Compound; Space group; Case; Method; net magnetic moment μ [μ_B/atom]; experiment
MnPt7; I4/mmm; uniaxially strained by +1.5% along [110]; N12; 0.58; -
CoPt2Cu2; P-3m1; uniaxially strained by -2.4% along [0001]; DFT (r2SCAN); 0.48; -
cubic Laves phase YCo2; Fd-3m; (111) biaxial strain, ε = -1.6%; DFT (PBEsol); 0.49; unstrained YCo2 (amorphous): saturation moment per atom 1.07 μB (per Co atom, extrapolated to 0 K)
FeGa4Al; I4/mcm; -; WC; 0.08; -